First-principles data

formula; case; theory; remark; result
a Si dangling bond (backed by three C) with added SH near the interface of SiO2 on the polar faces of 4H-SiC; 0.8 Å into the 4H-SiC from interface 1, the Si face, (0001), of 4H-SiC against SiO2; HSE06 hybrid DFT; "one site in one model; one charge is only metastable; a lower structure may be missing; the passivant also bonds to other atoms; this method missed its lab check"; thermodynamic transition level ε(+2/+1) relative to the 4H-SiC valence band maximum -0.28 eV
clean Ru(0001) surface; "band of the in-plane vibration of H bonded to three Ru (the lower in wavenumber of 2 such; one mode per cell) at the reacting site after the step H2O → OH* + H* (H2O dissociates at a bond to H), 1.0 nm² cell"; DFT (PBEsol); "not checked against measurements; the product may have lower forms"; IR intensity per cell with the field normal to the surface 0.0 km/mol
reaction C2* → 2 C* on Si-terminated tetragonal WSi2(112); -; r2SCAN+rVV10//rev-vdW-DF2; "the same calculation in rev-vdW-DF2 missed its lab check; the surface itself rearranges"; transition-state energy relative to the adsorbed reactant 1.99 eV
Gd in place of Zr at the 180° domain wall on (010) in polar orthorhombic (Pca21) ZrO2; with the tetragonal pattern reversed and the polar layers in register, which is locally Pbca, charge -1, defect at (0, 0, 0) of the non-polar parent's cell, one defect per 54 Å² of wall; HSE06 on r2SCAN+rVV10 geometries; "not checked against measurements; uncorrected for its images' field, which can attract the wall"; "defect–domain-wall binding energy (positive = attractive) 0.057 eV; defect energy offset between the two domains, magnitude 0.001 eV"
clean amorphous InGaZnO₄ surface; "surface In atom (bonded to 4 O, and to F of the adsorbate; 1.2 Å below the adsorbate-free surface's top heavy atom) beside intact adsorbed SiF4, coverage 0.86 per nm²"; PBEsol ΔSCF on r2SCAN+rVV10 geometries; "its lab check passed, but had no case like this; one small patch, and a learned potential made the glass; its calibration, in a metal, may not carry over"; E_B(In 3d5/2) (adsorbate-free surface E_vac = 0, calibrated to one experimental line) 450.71 eV
gaseous tungsten hexachloride (WCl6); W atom (bonded to 6 Cl), isolated molecule; r2SCAN on r2SCAN+rVV10 geometries; -; "ground-state Bader charge of W 2.50 e; Bader charge on W in the core-hole state, including the charge of the hole 2.13 e"
Pd adatom on a Fe₂P-type Pd₂Si(10-11) surface whose outermost layer is palladium; ideal cut, lowest-energy termination; RPBE; "the same calculation in r2SCAN missed its lab check on pure metals' adatoms; the crystal distorts easily, so it may depend on the cell; the path runs obliquely to this direction"; "energy barrier to migration parallel to [010] 0.91 eV; migration energy perpendicular to [010] 0.91 eV"
fluorinated silica glass (SiOF) at 7 at.% F (simulated as Si₃₆F₈O₆₈); reaction Si-O + HCl → Si-Cl + H-O of one molecule with one Si-O bond, at one 1.6 Å bond picked as typical, with the attacked Si bonded to 3 O and 1 F, and the leaving O to 2 Si at an angle of 136° to the bond; r2SCAN+rVV10; "this method missed its lab check on reaction energies; the glass is a bond-switching model"; energy of the product minus that of the free molecule plus the empty glass 0.67 eV
dissociative ionization of gas-phase ZnH(SH) by electron impact to give Zn(SH)⁺ + H + 2e⁻; -; CCSD(T)//ωB97X-D3(BJ); not checked against measurements; thermochemical reaction threshold ΔE(0 K) 11.49 eV
PH2 adsorbed on Si-terminated tetragonal MoSi2(112); -; rev-vdW-DF2; -; "nearest surface Si distance from adsorbate P 2.29 Å; intra-adsorbate P–H bond length 1.43 Å"
polar orthorhombic (Pca21) Hf₀.₅Zr₀.₅O₂ with Mg on 6.25% of the cation sites and compensating vacancies on 3.12% of the O sites; (001) film at +2% biaxial strain, one quasi-random Hf15Zr15Mg2O62 cell, single domain, axis 1 the long one and 3 along the polarization as counted from fluorite; DFT-LDA; not checked against measurements; "C11 304 GPa; C22 360 GPa; C33 358 GPa; C23 119 GPa; C13 100 GPa; C12 104 GPa"
amorphous In-Ga-Zn-O (In:Ga:Zn = 3:2:1); "In atom (neighbours O at 2.14, 2.16, 2.17 and 2.27 Å; H at 1.79 Å; nearest metal Ga at 2.98 Å; 1.79 Å from the defect) at an O vacancy holding two H (charge +2; as one H on metal and a hydroxyl; the missing O was bonded to 2 In and 1 Zn; nearest metals In at 1.9 Å, Zn at 2.3 Å, In at 2.6 Å, Ga at 2.9 Å and Ga at 3.3 Å)"; LAK ΔSCF on r2SCAN geometries; "not checked against measurements; a learned potential made the glass; without the cell's charged background, about 0.2 eV higher per unit of positive charge"; XPS chemical shift ΔE_b of the In 3d level relative to its mean in the defect-free film 0.59 eV